Within r2SCAN+rVV10, zb-ZnO:Ga with Ga on 12.5% of cation sites and compensating cation vacancies on 6.25% (stress-free, one quasi-random Zn39Ga6O48 cell) is found to have a volume per cation of 23.27 Å^3.

the aqueous Ti(OH)3-OTi(OH)3 + HF reaction (Ti–O cleavage, TiO2 cluster model) (no further explicit waters, etchant at 1 mol/L, a path on which the metal first binds the new group) was studied in B3LYP-D4/C-PCM (remark: this method missed its lab check; the metal has fewer neighbors than in many solids, so may react far more easily than its film; the metal may hold too few waters; ωB97M-V's barriers on metals are below measured ones; forms with a further bridge, which can be much lower, were left out), where its Gibbs free energy rise ΔG (25 °C, between the two barrier-defining points of ωB97M-V) equals 60.3 kJ/mol.

Ca on Ga's site next to Mn on Ga's site in wurtzite GaN (space group P63mc) (charge 0, spin 3/2, about Cs symmetry, nucleus: Ga with 4 N at 1.94 to 1.97 Å, 3.14 Å from the atom with the most spin, mean of 2 alike) was studied in DD-PBE0 on HSE06 geometries (remark: the isotropic part lacks core polarization), where its A_iso(⁶⁹Ga) equals 13.3 MHz and its anisotropic part (A∥ − a_iso)/2 of the ⁶⁹Ga hyperfine interaction equals 0.85 MHz.

The reaction O(g) → O(surface) on InP(110) surface carrying 16.3 adsorbed oxygen atoms per nm², with no adsorbates beforehand (1.47 nm² cell) was studied in rev-vdW-DF2//r2SCAN+rVV10 (remark: r2SCAN+rVV10 missed its lab check on metals; a rebuilt layer, which a real surface needn't reach), where its coverage-averaged reaction energy, 0 → this coverage equals -6.01 eV.

Within r2SCAN on HSE06 geometries, rhodium on the silicon site (Rh_Si) in beta-Si3N4 (charge -1, spin 1, about C1 symmetry, nucleus: Si with 4 N at 1.68 to 1.77 Å, 2.85 Å from the atom with the most spin) is found to have an integrated spin magnetization in the atom's Voronoi volume of 0.005 electrons.

Copper on the yttrium site (Cu_Y) in cubic Y2O3 (on the Y site with 6 O neighbours at a mean 2.28 Å, net spin 1 μB at charge -1 and 0 μB at charge -2) was studied in HISS (remark: it has rearranged away from the named sites), where its ΔQ in the one-dimensional configuration coordinate diagram (-1/-2) equals 4.63 amu^½ Å and its maximum atomic displacement between charge states -1 and -2 equals 0.51 Å.

Within r2SCAN, an additional F atom in a-Ru37Ta37N26 (in one cell, at the most stable site, with nearby atoms Ta 2.16, Ta 2.19, Ta 2.59 Å away) (remark: a most stable site has a host atom moved to another place, and a lower one may have been missed; a learned potential made the glass) is found to have a QTAIM charge on F of -0.79 e, an estimated fluorine partial volume v_F of 7.1 Å^3 and a largest shift in a host atom's position (one nitrogen atom) of 2.06 Å.

A Si atom (bonded to 3 O at 1.59 to 1.73 Å and 1 N at 1.68 Å; 1.8 Å from the defect's centre; 1.4 Å into the amorphous Si4O5N2 from the interface) at an N vacancy (charge +1; 1.9 Å into the amorphous Si4O5N2 from the interface) in a stack of Si4O5N2 layer on the (001) surface of silicon was studied in HSE06 (remark: one small model of the interface; atoms move off their sites), where its ground-state Si partial charge from intrinsic atomic orbitals equals 1.72 e.